Simulation summary

| crystal | system | method | remark | result |
|---|---|---|---|---|
| gas-phase dissociation ZnMe(StBu) → Zn(StBu) + CH3 | - | r2SCAN-D4//ωB97X-D3(BJ) | not checked against measurements | bond dissociation energy at 0 K 2.90 eV |
| amorphous InGaZnO4 of low density (5.24 g/cm³) | O atom (neighbours Ga at 1.79 Å (which has 4 O), Zn at 2.08 Å (4 O), In at 2.21 Å (6 O), In at 2.28 Å (5 O); 2.61 Å from the defect) at interstitial H (charge -1; as H on metal; nearest metals In at 1.8 Å, Zn at 2.0 Å, Zn at 2.4 Å, Zn at 2.5 Å and In at 3.2 Å) | r2SCAN | not checked against measurements; a learned potential made the glass; usually not the lowest form at this charge; without the cell's charged background, about 0.2 eV higher per unit of positive charge; with the core hole its sign may differ | initial-state O 1s binding-energy shift (relative to its element's mean in the defect-free film) -0.03 eV; initial-state O 1s binding-energy shift (relative to the same atom without the defect) -0.55 eV |